Computed values

CeSH (space group #194) by rev-vdW-DF2+U → density of electronic states g(E) within roughly 0.2 eV on either side of the Fermi level 2.000 states/eV per atom, spin polarization around the Fermi energy 90.69 %, maximum local spin moment 0.866 Bohr magnetons